Computed values

| formula | symmetry | case | functional | remark | valence band maximum below the vacuum level [eV] |
|---|---|---|---|---|---|
| ordered In0.5Ga0.5Te | P3m1, No. 156 | sheet, 2 layers | r2SCAN+D3(BJ) | doubtful | 5.11 |
| ordered BaSe0.5Te0.5 | Pmmn, No. 59 | (010) facet, 10.2 Å film | TASK | - | 4.19 |
| Ba2O2S2Si | P21/m, No. 11 | (010) facet, 15.1 Å film | r²SCAN | - | 5.64 |
| cotunnite PbCl2 | Pnma | (001) surface, 10.0 Å film | GGA-PBEsol | - | 7.07 |
| FH2K2Rb | I4/mmm, No. 139 | (100) facet, 7.9 Å film | HSE | - | 3.90 |
| AlBCu2S4 | I-4, No. 82 | (100) facet, 12.7 Å film | GGA-PBEsol | doubtful: the cells may differ in a second way, such as a distortion that only some of them made, so their differences needn't come from the stated change | 5.84 |
| C3CoN3Sr3 | P63/m, No. 176 | (0001) facet, 10.7 Å film | HSE | - | 2.29 |
| alpha-Ga2O3 | R-3c | (0001) surface, 6.7 Å film | GGA-PBEsol | - | 7.21 |
| O3SrTc | C2/m, No. 12 | (110) facet, 10.4 Å film | MGGAC | - | 3.94 |
| NbO5V | P21/m, No. 11 | (010) facet, 9.2 Å film | r2SCAN+D3(BJ) | - | 6.84 |
| CdMg2Se4Zn | Cm, No. 8 | (010) facet, 6.3 Å film | HSE | - | 6.54 |
| ordered GeSe0.25Te0.75 | P2/c, No. 13 | (010) facet, 16.5 Å film | HSE | - | 4.70 |
| Cl3CsSr | P4/mbm, No. 127 | (100) facet, 7.8 Å film | HSE | - | 7.65 |
| ClNiO3Sr2 | - | (100) film, about 8 Å thick, with V for the outermost Ni | HSE | - | 4.95 |
| Se3Sn2Sr | - | (010) film, about 11 Å thick (on the ordered crystal's own axes) | WC | - | 4.39 |
| trigonal F6Li2Zr | - | (10-11) facet, 12.6 Å film | HISS | - | 12.35 |
| AlN5Sc2Y2 | C2/m, No. 12 | (100) facet, 18.8 Å film | r²SCAN | - | 2.75 |
| CaO3Zr | Cmcm, No. 63 | (010) facet, 15.5 Å film | HSE | - | 3.81 |
| F3Li2Rb | I4/mmm, No. 139 | (100) facet, 3.8 Å film | HSE | - | 8.34 |
| FrZnI3 | Cmc21 | (010) surface, 7.4 Å film | HSE | - | 6.53 |
| stannite CuZn2InS4 | I-42m | (100) surface, 8.1 Å film | r²SCAN | - | 5.17 |
| Cl4CrRb2 | I4/mmm, No. 139 | (100) facet, 7.4 Å film | HSE | - | 4.88 |
| Bi2Sb2Se3Te3 | - | neutral Sb on the Te site (SbTe) (6-fold site) in a sheet, 20-atom cell | TASK | - | 5.24 |
| PdSnSe4 | - | sheet | HSE | - | 6.17 |